| formula | space group | case | method | remark | unpaired electron count at charge 0 | unpaired electron count at charge -1 | unpaired electron count at charge -2 |
|---|---|---|---|---|---|---|---|
| ordered Mg$_{0.125}$Cd$_{0.875}$Te | No. 216 | magnesium vacancy defect (Vac$_{\mathrm{Mg}}$) | r2SCAN+rVV10 with HSE06 band edges | further charges may be stable | 0.00 | 1 | 0.00 |